Calculated properties

1. TbRh2B2C (I4/mmm), (001) surface, ending in TbC over B: r²SCAN work function 3.71 eV